{"compound": "cobalt dioxide", "system": "freestanding sheet", "method": "LDA+U", "highest spin moment of any atom [μ_B]": 1.078}
{"compound": "NiClBr", "system": "freestanding sheet, double layer, interlayer rotation 180°, Cl–Cl eclipsed across the interface", "method": "PBEsol+U", "highest spin moment of any atom [μ_B]": 1.631}
{"compound": "Cr2Se2Te", "system": "freestanding sheet, two monolayers stacked with a 180° twist, tellurium above chromium", "method": "DFT-LDA", "highest spin moment of any atom [μ_B]": 3.136, "bilayer binding energy [J m⁻²]": 0.342}
{"compound": "MgFeS2O8", "space_group": "No. 12", "system": "superlattice with 1/1 periodicity", "method": "DFT (PBE)", "highest spin moment of any atom [μ_B]": 3.608}